DFT results

[r2SCAN+rVV10] CH3_S defect in free-standing single-layer 2H-WS2 (remark: the same atoms are lower as another defect; a lower bound, as the guest's own compounds aren't counted; not checked against measurements): neutral formation energy, W-rich, with C from graphite and H from H2 gas = 2.04 eV, neutral formation energy, S-rich, with C from graphite and H from H2 gas = 3.31 eV
[r2SCAN+rVV10] vacancy of W beside O on Se's site in free-standing monolayer 2H-WSe2 (remark: a lower bound, as the guest's own compounds aren't counted; not checked against measurements): formation energy of the neutral defect under W-rich conditions, with μ_O referenced to O2 gas = 2.50 eV, formation energy of the neutral defect under Se-rich conditions, with μ_O referenced to O2 gas = 1.69 eV
[DFT-HSE06] O_S in free-standing monolayer 2H-MoS2 under 2% biaxial tensile strain (remark: not checked against measurements): neutral-defect formation energy versus O2(g) and α-S = -0.75 eV